Calculated properties

* 4H-SiC, fluorine atom occupying a carbon lattice site next to a carbon-site vacancy, 4H, q = -1, C site (4 × Si at 1.89 Å): r2SCAN (remark: such values missed their lab check; the frozen core may make Si's shifts 10 to 20% too large) Si 2p binding energy shift from the defect-free crystal in the initial-state approximation, for one atom 3.3 Å from the defect centre (lower value of 2 site types at this distance) -0.75 eV, initial-state ΔEB(Si 2p) w.r.t. perfect crystal (one atom at r = 3.3 Å from defect center, higher-valued of 2 site types at this r) 0.21 eV, Si 2p initial-state CLS (binding-energy scale, perfect-crystal reference) of one atom at a distance of 3.5 Å from the defect centre -0.19 eV, Si 2p initial-state CLS (binding-energy scale, perfect-crystal reference) of one atom at a distance of 3.7 Å from the defect centre -0.59 eV
* diamond cubic Si (space group Fd-3m), Ga on Si's site next to interstitial H, charge 0: r2SCAN (remark: such values missed their lab check; one k-point can split like atoms by about 0.3 eV; the frozen core may make Si's shifts 10 to 20% too large) Si 2p initial-state CLS (binding-energy scale, perfect-crystal reference) of one atom at a distance of 2.3 Å from the defect centre 0.29 eV, Si 2p initial-state CLS (binding-energy scale, perfect-crystal reference) of one atom at a distance of 2.5 Å from the defect centre -0.30 eV, Si 2p ΔBE (initial state, defective minus perfect crystal, 2-atom average at 2.7 Å from the defect center) -0.30 eV, Si 2p ΔBE (initial state, defective minus perfect crystal, 2-atom average at 3.6 Å from the defect center) 0.04 eV, Si 2p initial-state CLS (binding-energy scale, perfect-crystal reference) of one atom at a distance of 3.7 Å from the defect centre 0.09 eV, Si 2p ΔBE (initial state, defective minus perfect crystal, 2-atom average at 3.8 Å from the defect center) -0.02 eV
* α-quartz SiO2 (space group P3221), As on O's site, charge -1: r2SCAN (remark: such values missed their lab check; the frozen core may make Si's shifts 10 to 20% too large) Si 2p binding energy shift from the defect-free crystal in the initial-state approximation, for one atom 2.2 Å from the defect centre (lower value of 2 site types at this distance) -1.71 eV, initial-state ΔEB(Si 2p) w.r.t. perfect crystal (one atom at r = 2.2 Å from defect center, higher-valued of 2 site types at this r) -1.59 eV, Si 2p initial-state CLS (binding-energy scale, perfect-crystal reference) of one atom at a distance of 3.0 Å from the defect centre -0.69 eV, Si 2p initial-state CLS (binding-energy scale, perfect-crystal reference) of one atom at a distance of 3.5 Å from the defect centre -0.80 eV